Simulation summary

r2SCAN with HSE06 band edges run on 15R-SiC [No. 160], Vac_C, on the 3a site, fractional coordinates 0, 0, 0.32 finished: charge-state transition level (+2/+1) under the CBM = 1.19 eV, charge-state transition level (+1/0) referenced to the VBM = 1.90 eV, charge-state transition level (+1/0) under the CBM = 0.95 eV, charge-state transition level (0/−1) referenced to the VBM = 2.85 eV, charge-state transition level (0/−1) under the CBM = 0.00 eV